Ag2MnSnS4 in I-42m, +1% biaxial strain parallel to (001) by MACE-MPA-0 (machine-learned potential) => elastic strain energy 0.543 meV atom⁻¹, mean in-plane stress (negative in compression) 0.350 GPa
layered hexagonal aluminum nitride in P63/mmc, +0.75% biaxial strain parallel to (10-10) by DFT (PBE) => static dielectric constant 48.2 [experimental value: unstrained AlN (2H, P63mc): static permittivity 8.5]